hexagonal Ga2AlN3 (P63mc) | SCAN (remark: doubtful: it includes the strain energy of another functional's geometry) | energy difference ΔE with respect to the P3m1 arrangement having 33% dissimilar-atom pairs: 0.041 meV/atom
trigonal ordered Mg0.5Zn0.5O (P3m1), P3m1 order with 17% unlike pairs | PBE | energy difference ΔE with respect to the P3m1 arrangement having 33% dissimilar-atom pairs: 2.298 meV/atom
trigonal ordered Ga0.5Al0.5N (P3m1), P3m1 order with 50% unlike pairs | MACE-MPA-0 (machine-learned potential) | energy difference ΔE with respect to the P3m1 arrangement having 33% dissimilar-atom pairs: 1.445 meV/atom
hexagonal In2GaAs3 (P63mc) | PBEsol (remark: doubtful: it includes the strain energy of another functional's geometry) | energy difference ΔE with respect to the P3m1 arrangement having 33% dissimilar-atom pairs: -0.036 meV/atom
trigonal ordered CdS0.5Se0.5 (P3m1), P3m1 order with 17% unlike pairs | Stillinger-Weber (force field) | energy difference ΔE with respect to the P3m1 arrangement having 33% dissimilar-atom pairs: -0.002 meV/atom
trigonal ordered Cd0.5Hg0.5S (P3m1), P3m1 order with 17% unlike pairs | PBEsol | energy difference ΔE with respect to the P3m1 arrangement having 33% dissimilar-atom pairs: -0.617 meV/atom
trigonal Cd2ZnTe3 (P3m1), P3m1 order with 17% unlike pairs | MACE-MPA-0 (machine-learned potential) | energy difference ΔE with respect to the P3m1 arrangement having 33% dissimilar-atom pairs: -0.742 meV/atom
Zn3S2Se (P63mc) | r2SCAN | energy difference ΔE with respect to the P3m1 arrangement having 33% dissimilar-atom pairs: 0.051 meV/atom
hexagonal MgZn2O3 (P63mc) | LDA | energy difference ΔE with respect to the P3m1 arrangement having 33% dissimilar-atom pairs: -0.205 meV/atom
HgZnTe2 (P3m1), P3m1 order with 17% unlike pairs | PBE+D3 (remark: doubtful: it includes the strain energy of another functional's geometry) | energy difference ΔE with respect to the P3m1 arrangement having 33% dissimilar-atom pairs: -0.471 meV/atom